HSE06 gives Ca on Al's site next to Ca on Al's site in wurtzite AlN [P63mc] (charge -1, spin 1/2, about Cs symmetry, nucleus: N with 4 Al at 1.87 to 1.91 Å, 2.83 Å from the atom with the most spin, mean of 2 alike) a ¹⁴N principal hyperfine coupling constant (smallest in magnitude) of 1.40 MHz, a principal component of A(¹⁴N) with the second-largest magnitude of 1.42 MHz, a principal ¹⁴N hyperfine coupling constant of largest magnitude of 8.99 MHz and a core contribution to A_iso(¹⁴N) of -2.35 MHz.

HSE06 gives platinum at an interstitial site (Pt_i) in α-GaN (charge +1, spin 1/2, about C1 symmetry, nucleus: N with 3 Ga at 1.90 to 2.05 Å and 1 Pt at 1.97 Å, 1.97 Å from the atom with the most spin) a ¹⁴N principal hyperfine coupling constant (smallest in magnitude) of -2.40 MHz, a principal component of A(¹⁴N) with the second-largest magnitude of -2.81 MHz, a principal ¹⁴N hyperfine coupling constant of largest magnitude of 34.5 MHz and a core contribution to A_iso(¹⁴N) of -12.4 MHz.

HSE06 predicts that palladium at the silicon position (Pd_Si) in beta-Si3N4 [P63/m, hexagonal] (charge -1, spin 3/2, about Cs symmetry, nucleus: N with 2 Si at 1.68 Å and 1 Pd at 2.03 Å, 2.03 Å from the atom with the most spin) (remark: the ground state is unsure) has a ¹⁴N principal hyperfine coupling constant (smallest in magnitude) of 14.9 MHz, a principal component of A(¹⁴N) with the second-largest magnitude of 18.0 MHz, a principal ¹⁴N hyperfine coupling constant of largest magnitude of 24.3 MHz and a core contribution to A_iso(¹⁴N) of -3.93 MHz.

HSE06 gives a silicon–carbon defect pair (Si_B–C_N) in hexagonal BN (at the measured lattice, charge +1, spin 1/2, about Cs symmetry, nucleus: N with 2 B at 1.44 to 1.45 Å and 1 Si at 1.67 Å, 2.76 Å from the atom with the most spin, mean of 2 alike) a ¹⁴N principal hyperfine coupling constant (smallest in magnitude) of 0.81 MHz, a principal component of A(¹⁴N) with the second-largest magnitude of 0.86 MHz, a principal ¹⁴N hyperfine coupling constant of largest magnitude of 4.10 MHz and a core contribution to A_iso(¹⁴N) of -0.90 MHz.

HSE06 predicts that a nitrogen–carbon defect pair (N_O–C_O) in HfZrO4 [Pc, monoclinic] (polar orthorhombic phase, Hf and Zr in alternate (001) planes, charge 0, spin 1/2, on the O site with 2 Hf and 2 Zr at a mean 2.19 Å and the O site with 2 Hf and 2 Zr at a mean 2.19 Å, about C1 symmetry, nucleus: N with 1 C at 1.43 Å, 2 Zr at 2.15 to 2.17 Å and 2 Hf at 2.41 to 2.56 Å, part of the defect, 1.43 Å from the atom with the most spin) has a ¹⁴N principal hyperfine coupling constant (smallest in magnitude) of -4.78 MHz, a principal component of A(¹⁴N) with the second-largest magnitude of -4.92 MHz, a principal ¹⁴N hyperfine coupling constant of largest magnitude of 19.1 MHz and a core contribution to A_iso(¹⁴N) of -7.48 MHz.